PET-OMat-S (machine-learned potential) run on CeAg2Ga2 [I4/mmm, No. 139] finished: shear modulus (Hill average) = 25.35 GPa, Young's modulus (Hill average) = 66.64 GPa, elastic constant C11 = 82.87 GPa, elastic constant C12 = 33.32 GPa, elastic constant C13 = 58.09 GPa, elastic constant C33 = 89.60 GPa
Stillinger-Weber (force field) run on Hg5Zn3S4Se4 [Cm, No. 8] finished: shear modulus (Hill average) = 25.60 GPa, Young's modulus (Hill average) = 68.30 GPa, Poisson's ratio (Hill average) = 0.334, longitudinal speed of sound in a polycrystal = 3.839 km/s, transverse speed of sound in a polycrystal = 1.917 km/s, elastic Debye temperature = 220.5 K
MACE-MPA-0 (machine-learned potential) run on AuAl2 [Fm-3m, No. 225], on the lattice of AuGa2 finished: shear modulus (Hill average) = 40.79 GPa, Young's modulus (Hill average) = 102.0 GPa, elastic constant C11 = 110.6 GPa, elastic constant C12 = 46.89 GPa, elastic constant C44 = 48.12 GPa
PET-OMat-S (machine-learned potential) run on Ti3C2F [P-4m2] finished: shear modulus (Hill average) = 50.43 GPa, Young's modulus (Hill average) = 135.1 GPa, elastic constant C11 = 360.8 GPa, elastic constant C12 = 37.65 GPa, elastic constant C13 = 78.83 GPa, elastic constant C33 = 186.2 GPa